DFT results

At the transition-state theory on ωB97M-V//r2SCAN+rVV10 level, tris(dimethylamino)(methyl)silane adsorbed on methylated amorphous SiO2 with 2.8 Si-CH3/nm² and 1.4 OH/nm² (model of SiOCH) (simulation cell cross-section 1.45 nm²) (remark: not checked against measurements; one patch of a glass that a learned potential made; the slab may have a lower form) shows an Arrhenius desorption activation energy of the intact molecule at 250 °C of 0.79 eV, a log10 of the molecular desorption rate constant in s⁻¹ at 150 °C of 9.0, a log10 of the molecular desorption rate constant in s⁻¹ at 250 °C of 10.8, a log10 of the molecular desorption rate constant in s⁻¹ at 350 °C of 12.0 and a log10 of the molecular desorption rate constant in s⁻¹ at 450 °C of 12.9.